Simulation summary

Calculations on CsCl-type thallium chloride (based on the r²SCAN-rVV10 crystal structure) with r2SCAN+rVV10 with independent particles and G0W0's gap, at 589 nm yield a RI of 2.25 and a double refraction of 0.000. Measurements on TlCl (Pm-3m) find a refractive index of 2.247 (at 589 nm, 298 K). With RPBE, we obtain for monoclinic GaTe in C2/m (remark: it relaxed far from the starting structure; of the electrons alone, at long wavelengths) a RI of 2.49 and a double refraction of 1.01. Calculations on ilmenite-type magnesium titanate with PBE (remark: of the electrons alone, at long wavelengths) yield a RI of 2.17 and a double refraction of 0.298. When it is measured, the refractive index is 2.19 (geikielite (hexagonal), mean index). Calculations on chalcopyrite-type zinc silicon phosphide with revPBE+D3 (remark: of the electrons alone, at long wavelengths) yield a RI of 3.21 and a double refraction of 0.0126. Measurements on ZnSiP2 (I-42d) find a refractive index of 3.31 (at 600 nm, in the basal plane, 300 K) and a size of the birefringence of 0.0065 (at 2066 nm, 77 K).